* substitutional Mn impurity at a lattice site 2.5 Å beneath the (111) surface of Mo: rev-vdW-DF2 (remark: its moment differs between functionals, so its structure may too) change in the slab's magnetic moment 0.2 μB